Task: estimate the DFT (r2SCAN) result for a Cd-for-Ag substitution (Cd_Ag) in Zr2AuAg [I4/mmm] (1 out of 8).
Answer: density of states within about 0.4 eV of the Fermi level 0.927 states/eV per atom

Task: estimate the SevenNet-0 (machine-learned potential) result for Ag2ZnSnO4 [Pc].
Answer: highest zone-centre vibration of the computed cell 621.0 cm⁻¹

Task: estimate the hybrid DFT (HSE06) result for the (001) face of Ta5W6Mo [Immm] (20.3 Å thin film).
Answer: work function 4.90 eV

Q: What does r²SCAN+SOC give for the (100) surface of SrAuCuGe2 [I-4m2] (6.5 Å film)?
A: The work function is 3.90 eV.

Task: estimate the rVV10 result for a sheet of HfZr2S3Se3 [R3] (1 layer).
Answer: ionization potential 5.98 eV

Task: estimate the PBEsol+DMFT result for MoCuAl2 [P4/mmm].
Answer: largest lasting moment of a d shell in the paramagnet 0.350 μB and largest instantaneous moment of a d shell 1.717 μB

Task: estimate the DFT (r2SCAN) result for a Ge-for-Al substitution (Ge_Al) (6-fold site) in sillimanite (Al2SiO5) [Pnma] (1 out of 8).
Answer: lattice constant a 7.777 Å, lattice constant b 5.829 Å, lattice constant c 7.566 Å, mean distance from the doped site to its 6 nearest neighbours 2.052 Å and change in volume per atom 3.236 %

Task: estimate the MS-B86bl result for a Pb-for-Zr substitution (Pb_Zr) in CdI2-type ZrTe2 (5.56% Pb doping).
Answer: density of states within about 0.4 eV of the Fermi level 0.305 states/eV per atom

Task: estimate the rSCAN result for the (010) face of ordered Sn0.75Ge0.25O2 [Immm] (9.9 Å thin film) (remark: doubtful: it includes the strain energy of another functional's geometry).
Answer: surface energy 1.35 J/m²

Q: What does LDA+SOC give for the (010) face of Ga [Cmcm] (8.0 Å thin film)?
A: The density of states within about 0.2 eV of the Fermi level is 0.514 states/eV per atom.

Task: estimate the DFT-PBEsol result for a neutral Ge vacancy in BaAg2GeS4 [I222] (32-atom cell, from the pure elements).
Answer: formation energy 3.40 eV

Q: What does DFT (r2SCAN) give for Ga4Al2AsSb5 [C2]?
A: The hole mass (harmonic mean over directions) is 0.128 m_e.